DFT results

r²SCAN+rVV10 with HSE06 band edges run on B8 magnesium telluride, Sc replacing Mg (ScMg), in the growth that favours it most finished: formation energy with Fermi level at valence band top (charge +1) = -1.35 eV, formation energy with Fermi level at valence band top (charge 0) = 0.15 eV
r²SCAN with HSE06 band edges run on ferroelectric lithium niobate, Zn replacing Li (ZnLi), in the growth that favours it most (remark: further charges may be stable) finished: formation energy with Fermi level at valence band top (charge +1) = -3.65 eV
r²SCAN+rVV10 with HSE06 band edges run on inverse perovskite Sr3GeO (Pnma, no. 62), La replacing Sr (LaSr), site 4c at 0.01 0.25 0.06, in the growth that favours it most finished: formation energy with Fermi level at valence band top (charge +1) = -0.29 eV, formation energy with Fermi level at valence band top (charge 0) = 0.44 eV
r²SCAN with HSE06 band edges run on Y2ScInS6 (R3), N on S's site, site 9b at 0.04 0.68 0.27, in the growth that favours it most (remark: further charges may be stable) finished: formation energy with Fermi level at valence band top (charge +3) = 0.50 eV, formation energy with Fermi level at valence band top (charge +1) = 1.65 eV, formation energy with Fermi level at valence band top (charge -1) = 3.69 eV